Computed values

Eu-Au compound EuAu (space group Cmcm), +1.6% biaxial strain in the (001) plane by DFT (r2SCAN) → net spin moment 3.63 μ_B/atom
Pd2Pt6In (space group Imm2) by hybrid DFT (HSE06) → mean atomic volume 15.4 Å³ per atom
ZrPt2Se6 (space group C2/m) by HSE06+D3 → lattice parameter a 14.03 Å, b lattice parameter 3.721 Å, c-axis lattice parameter 8.219 Å, crystallographic density D$_x$ 7.693 g/cm^3, average nearest-neighbor distance 2.524 Å, β angle of the conventional unit cell 106.0 °
BiO2 (space group I41/amd) by mTASK → calculated band gap E$_g$ 0.00 eV; vs lab value: BiO2 (monoclinic, C2/c): optical gap = 2.0 eV (powder, UV-Vis diffuse reflectance)